crystal; symmetry; case; method; result
Ag12 In2 Sn1; I4/m; -; SCAN+rVV10; near-Fermi-level density of states (DOS, window half-width ≈ 0.4 eV) 0.258 states/eV per atom
Cu1 In1 Pd2 Sc4; R3̄m; -; optB88-vdW; near-Fermi-level density of states (DOS, window half-width ≈ 0.4 eV) 0.797 states/eV per atom
Ag2 Al7 Ca1 Sr2; C2/m; neutral Al vacancy (site 1 of 3), supercell of 36 atoms; HSE; near-Fermi-level density of states (DOS, window half-width ≈ 0.4 eV) 0.367 states/eV per atom
L12 Ni₃Fe; Pm3̄m; Mo-for-Fe substitution, dopant: Mo, 11.1%; GGA-PBEsol; "near-Fermi-level density of states (DOS, window half-width ≈ 0.4 eV) 0.910 states/eV per atom; spin polarization around the Fermi energy -47.92 %; total magnetic moment per cell 38.43 μB; largest single-site spin moment (m_max) 2.945 μB"
Pd4NiCuSn2; Pmmm; Pt substituting for Pd (site 1 of 3), 6.25% Pt; rVV10; near-Fermi-level density of states (DOS, window half-width ≈ 0.4 eV) 0.398 states/eV per atom
Al2 Cu1 Ir2 Ni1 Zr2; P4̄m2; -; GGA-PBEsol; near-Fermi-level density of states (DOS, window half-width ≈ 0.4 eV) 0.632 states/eV per atom
Al1 Cu1 Zn2; I4/mmm; neutral Zn vacancy, supercell of 36 atoms; r²SCAN; near-Fermi-level density of states (DOS, window half-width ≈ 0.4 eV) 0.321 states/eV per atom
B4 Hf1 Ti2; Immm; Zr-for-Ti substitution, 1 in every 10 substituted; MS0; near-Fermi-level density of states (DOS, window half-width ≈ 0.4 eV) 0.342 states/eV per atom
Al2 Cu3 Ni1; P3m1; -; GGA-PBEsol; near-Fermi-level density of states (DOS, window half-width ≈ 0.4 eV) 0.528 states/eV per atom
Ir1 La1; P6₃/mmc; Sr-for-La substitution, 1 in every 16 substituted; r²SCAN; near-Fermi-level density of states (DOS, window half-width ≈ 0.4 eV) 0.426 states/eV per atom
CoNiCuSi; F-43m; Au substituting for Co, 1 in 8; r²SCAN; "near-Fermi-level density of states (DOS, window half-width ≈ 0.4 eV) 0.416 states/eV per atom; spin polarization around the Fermi energy -11.94 %; largest single-site spin moment (m_max) 1.504 μB"
Ge1 Y1 Zn1; P6₃/mmc; Cu-for-Zn substitution, 1 in every 12 substituted; GGA-PBEsol; near-Fermi-level density of states (DOS, window half-width ≈ 0.4 eV) 0.265 states/eV per atom
YAgAl; P-62m; -; vdW-DF3-opt1; near-Fermi-level density of states (DOS, window half-width ≈ 0.4 eV) 0.604 states/eV per atom
Ag1 La2 Sr1; P4mm; Ba-for-Sr substitution, 1 in every 8 substituted; r2SCAN+SOC; near-Fermi-level density of states (DOS, window half-width ≈ 0.4 eV) 1.168 states/eV per atom
Se3 Ti2; R3̄; neutral H interstitial, supercell of 30 atoms; r²SCAN; near-Fermi-level density of states (DOS, window half-width ≈ 0.4 eV) 0.612 states/eV per atom
Hf1 Mo1 Si6 Ti1; P2; neutral antisite Hf on the Mo sublattice, supercell of 36 atoms; HSE12s; near-Fermi-level density of states (DOS, window half-width ≈ 0.4 eV) 0.231 states/eV per atom
Co4Pd8NiPt3; R3m; -; GGA-PBEsol; "near-Fermi-level density of states (DOS, window half-width ≈ 0.4 eV) 1.197 states/eV per atom; spin polarization around the Fermi energy -39.88 %; largest single-site spin moment (m_max) 1.971 μB"
Ba3 Fe2 O9 Pb1; P3̄m1; -; r²SCAN; "near-Fermi-level density of states (DOS, window half-width ≈ 0.4 eV) 0.128 states/eV per atom; spin polarization around the Fermi energy 59.28 %; largest single-site spin moment (m_max) 3.451 μB"
La2Pd4AgSi3; P-4m2; Cu substituting for Pd (site 2 of 3), 1 in 16; MS0; near-Fermi-level density of states (DOS, window half-width ≈ 0.4 eV) 0.529 states/eV per atom
ordered CaPd₂Sn₀.₅Si₁.₅; P4̄m2; -; HSE; near-Fermi-level density of states (DOS, window half-width ≈ 0.4 eV) 0.377 states/eV per atom
Hf1 Sn1 Zr1; P4/nmm; Ga-for-Sn substitution, 1 in every 8 substituted; r²SCAN; near-Fermi-level density of states (DOS, window half-width ≈ 0.4 eV) 0.756 states/eV per atom
Cu1 Ir2 Ti1; P4/mmm; Zn-for-Cu substitution, 1 in every 8 substituted; HSE; near-Fermi-level density of states (DOS, window half-width ≈ 0.4 eV) 0.558 states/eV per atom
Ir7 Ta1; Fm3̄m; neutral H interstitial, supercell of 32 atoms; HISS; near-Fermi-level density of states (DOS, window half-width ≈ 0.4 eV) 0.494 states/eV per atom
La6 P2 Rh1 S3; C2/m; neutral S vacancy (site 2 of 2), supercell of 36 atoms; GGA-PBEsol; near-Fermi-level density of states (DOS, window half-width ≈ 0.4 eV) 0.560 states/eV per atom